N12-SX predicts that the (110) surface of Cs₂CrF₆ (space group Fm-3m, cubic) (6.3 Å film) has a calculated E_gap of 3.25 eV.

HSE06 hybrid DFT gives NbWPd₂Si₂ (space group P2₁/m, monoclinic) a calculated E_gap of 0.00 eV.

rVV10 gives a two-dimensional (2D) nanosheet of HfZrS₂Se₂ (space group Pm, monoclinic) (1 layer) an EA of 5.17 eV.

HSE06 hybrid DFT gives Ti₁₀SiGe (space group C2/m, monoclinic) a calculated E_gap of 0.00 eV.